wurtzite Al0.75Sc0.25N doped with 8.33% B on the cation sites, (0001) film at +3% biaxial strain, one quasi-random Al32Sc12B4N48 cell, lowest unconstrained path found for polarization reversal in 48 formula units; r2SCAN+rVV10 (remark: not checked against measurements); energy barrier for polarization reversal 43.3 meV per formula unit
wurtzite beryllium oxide, Hf incorporated on the Be sublattice, charge +2, no free-carrier scattering, 1e20 defects/cm³, averaged over directions; HSE06 (partly with r2SCAN force constants) + T-matrix and Boltzmann transport (remark: the same calculation in r2SCAN missed its lab check on dopants that give free carriers; the defect's scattering is probably a little low; rough, as a distortion around the defect is nearly unstable); phonon thermal conductivity degradation (T = 300 K) 67 %; increase in thermal resistivity at room temperature 5.3 m K/kW
a-InZnO (In:Zn = 1:1), Zn atom (bonded to 4 O; 2.74 Å from the defect) at an O vacancy (charge 0; the missing O was bonded to 1 In and 3 Zn; nearest metals Zn at 1.5 Å, Zn at 1.7 Å, Zn at 1.7 Å, Zn at 2.7 Å and In at 3.0 Å); r2SCAN (remark: such values missed their lab check; a learned potential made the glass; it may ionize in a larger cell; includes a lasting rearrangement of the glass; the sign means little, as η is near 1); QCC C_Q for Zn-67 18.5 MHz; quadrupolar asymmetry parameter ηQ 1
a free-standing (-111) film of 5 cation layers cut from monoclinic (P21/c) HfO2, with 1 HF taken up on each face per 44 Å² cell; r2SCAN+rVV10 (remark: not checked against measurements; sensitive to the arrangement of H); mean bond length of F bound to 1 cation (at the face with the lower vacuum level) 2.02 Å; mean Bader charge of F bound to 1 cation (at the face with the lower vacuum level) -0.77 e; average bond length d_avg of O coordinated to 3 metal atoms at the surface with lower E_vac 2.12 Å; mean Bader partial charge of O with cation coordination number 3 at the lower-vacuum-level termination -1.31 e; average bond length d_avg of O coordinated to 4 metal atoms at the surface with lower E_vac 2.17 Å; mean Bader partial charge of O with cation coordination number 4 at the lower-vacuum-level termination -1.34 e
am-InGaZnO4, O vacancy (charge +1); LAK on r2SCAN geometries (remark: not checked against measurements; a learned potential made the glass; such forms are almost never the stable ones; most sites may ionize in a larger cell; some sites ionize in HSE06); standard deviation of the full EPR spectrum due to In, Ga and H hyperfine coupling, averaged over 53 sites 182.8 mT; σ of the entire EPR pattern (In, Ga and H hfs), min of 53 sites 6.2 mT; σ of the entire EPR pattern (In, Ga and H hfs), max of 53 sites 492.4 mT; 1σ spread among 53 sites in the standard deviation of the whole electron spin resonance pattern due to indium, gallium and hydrogen hyperfine splittings 142.0 mT
gas-phase reaction BH2(NEtMe) → BH + HNEtMe; ωB97M(2)//PBE0-D3(BJ) (remark: not checked against measurements; the saddle lies below the separated products; the program warned about an electronic state); enthalpy of activation, ΔH‡, at T = 298 K for one step 443.2 kJ/mol
gaseous Ge(OiPr)2; PBE0-D3(BJ); d_min(Ge-O), central atom to ligand 1.768 Å; longest Ge-O bond length, centre to ligand 1.793 Å; intrinsic atomic orbital charge on the central Ge 0.81 e; QTAIM charge on the central Ge 1.26 e
INT2 structure on the aqueous-phase pathway for Ge–Si scission of Ge(SiH3)(OH)2-SiH3 (a molecular model of SiGe) by the NH2O⁻ anion, 3 further explicit waters, etchant at 1 mol/L, associative path; at this point: with the bond broken and a new group on the center; ωB97M-V/SMD//B3LYP-D4; IAO charge on the central Ge atom 1.28 e; IAO charge on the leaving Si -0.28 e